{"formula": "MgHfAg4", "sg": "Cmmm", "case": "at 3 GPa", "xc": "HSE06", "lowest optical phonon frequency at Γ (imaginary shown as negative) [cm-1]": 32.52}
{"formula": "tetragonal Cs2TeCl4I2", "sg": "I4/mmm, #139", "case": "at 1.5 GPa", "xc": "PBEsol", "lowest optical phonon frequency at Γ (imaginary shown as negative) [cm-1]": 24.11, "ε_∞ (isotropic average)": 5.306, "long-wavelength refractive index n_∞ averaged over polarisation directions": 2.304, "birefringence Δn (n_e − n_o)": 0.538}
{"formula": "rhombohedral cadmium cyanamide (CdCN2)", "sg": "R-3m, #166", "xc": "HSE06", "lowest optical phonon frequency at Γ (imaginary shown as negative) [cm-1]": 179.1}
{"formula": "Al4P3Bi", "sg": "R3m", "xc": "r²SCAN", "remark": "metallic, and in good metals electrons carry most of the heat; the lattice part leaves out scattering by electrons, so may be too high", "lowest optical phonon frequency at Γ (imaginary shown as negative) [cm-1]": 46.28, "directionally averaged lattice thermal conductivity κ_L at 300 K [W m⁻¹ K⁻¹]": 21.70, "κ_L (⊥ c, 300 K) [W m⁻¹ K⁻¹]": 29.70, "average lattice thermal conductivity of the isotopically pure crystal at 300 K [W m⁻¹ K⁻¹]": 21.70}
{"formula": "orthorhombic MgVO3", "sg": "Cmcm, #63", "case": "uniaxial [001] strain of -1%", "xc": "PET-OMat-S+D3(BJ) (machine-learned potential)", "lowest optical phonon frequency at Γ (imaginary shown as negative) [cm-1]": 83.15}
{"formula": "ZrWO4", "sg": "Pc", "xc": "r²SCAN", "lowest optical phonon frequency at Γ (imaginary shown as negative) [cm-1]": 128.4}
{"formula": "monoclinic BaLa2TiO6", "sg": "C2/m, #12", "xc": "MACE-MPA-0+D3(BJ) (machine-learned potential)", "lowest optical phonon frequency at Γ (imaginary shown as negative) [cm-1]": -81.02}
{"formula": "trigonal Ga6N5As", "sg": "P31m, #157", "xc": "PBEsol", "lowest optical phonon frequency at Γ (imaginary shown as negative) [cm-1]": 110.5}